DFT results

DFT (PBEsol) gives Cr4Cu2CN [Pmm2] a volume per atom of 10.1 A^3/atom. MACE-MPA-0 (machine-learned potential) gives tetragonal Hf$_3$Ru$_2$Ni [P4/mmm] a volume per atom of 16.7 A^3/atom. r2SCAN+D3(BJ) predicts that HfZrTiS3Se3 [Cm] has a volume per atom of 22.7 A^3/atom. DFT (PBEsol) gives Ba5AgZn4 [P4/mmm] a volume per atom of 31.8 A^3/atom. HSE06 hybrid DFT predicts that rhombohedral Cd$_2$Zn$_2$S$_3$Se [R3m] has a volume per atom of 23.5 A^3/atom. r2SCAN meta-GGA predicts that tetragonal MnFeCu$_4$Ga$_6$ [I4/mmm] (remark: doubtful) has a volume per atom of 13.3 A^3/atom. r2SCAN+SOC predicts that CsRbTeCl4Br2 [I-4m2] has a volume per atom of 33.5 A^3/atom. MS0 gives CsRb2TaS2Se2 [Fmm2] a volume per atom of 37.0 A^3/atom. DFT (PBEsol) gives LaNi4In6 [I-42m] a volume per atom of 19.1 A^3/atom. r2SCAN meta-GGA gives tetragonal MoGaO$_4$ [I4$_1$/a] a volume per atom of 9.7 A^3/atom. r2SCAN meta-GGA predicts that tetragonal Sc$_4$HfRu [P4/mmm] has a volume per atom of 21.9 A^3/atom. PET-OMAD-S+D3(BJ) (machine-learned potential) gives monoclinic HfZr$_3$S$_8$ [Cm] a volume per atom of 20.7 A^3/atom.